Within r²SCAN, a (11-20) film of CuFeSb (about 8 Å thick, with Ag for the outermost Cu) (remark: doubtful) is found to have an E$_{vac}$ − E$_F$ of 4.41 eV. A neutral Ti$_\text{Te}$ center (next to 3 Hf) in a sheet of Hf$_2$Te$_6$Ti (27-atom cell) was studied in rev-vdW-DF2 (remark: doubtful), where its E$_{vac}$ − E$_F$ equals 4.68 eV. Within r²SCAN, LuPb$_2$(100) surface (I4/mmm) (9.6 Å film) is found to have an E$_{vac}$ − E$_F$ of 3.37 eV. Within r2SCAN+D3(BJ)-ATM, the (101) surface of Ti5GeSb2 (I4/mcm) (11.5 Å film) is found to have an E$_{vac}$ − E$_F$ of 3.89 eV. A (0001) film of CaY$_3$ (about 11 Å thick ({0001} on the underlying hexagonal axes), with La for the outermost Ca) was studied in r²SCAN, where its E$_{vac}$ − E$_F$ equals 3.40 eV. Ag$_2$CuInS$_4$(100) surface (I-4) (11.2 Å film) was studied in HSEsol, where its E$_{vac}$ − E$_F$ equals 5.84 eV. A sheet of MoReS$_6$Se$_2$W$_2$ was studied in N12 (remark: doubtful), where its E$_{vac}$ − E$_F$ equals 4.08 eV. A (10-11) film of Mo2O3 (about 10 Å thick) was studied in HSE, where its E$_{vac}$ − E$_F$ equals 3.81 eV. CaNiSi$_2$(001) surface (Cmcm) (3.9 Å film) was studied in HSE, where its E$_{vac}$ − E$_F$ equals 3.72 eV. Within r²SCAN, Fe$_2$PdTi$_3$(110) surface (P4/mmm) (10.1 Å film) is found to have an E$_{vac}$ − E$_F$ of 4.34 eV. Co$_3$FeNi$_3$(10-10) surface (P6$_3$/m) (11.3 Å film) was studied in GGA-PBEsol, where its E$_{vac}$ − E$_F$ equals 4.63 eV. Within HSE, a (001) film of InZn$_3$ (about 8 Å thick, with Cd for the outermost In) is found to have an E$_{vac}$ − E$_F$ of 4.20 eV.